DFT results

monoclinic HfO2 (P21/c), Er on Hf's site, charge -1, no free-carrier scattering, 1e20 defects/cm³, 300 K, relaxation-time approximation | PBEsol (partly with r2SCAN force constants) + T-matrix and Boltzmann transport (remark: the same calculation in r2SCAN missed its lab check on dopants that give free carriers; the defect's scattering is probably a little low; the host's anharmonic force constants fit less well than usual) | 50% accumulation frequency of the lattice thermal conductivity 2.3 THz | Λ<sub>ph</sub> at 50% cumulative κ<sub>ph</sub> 42 nm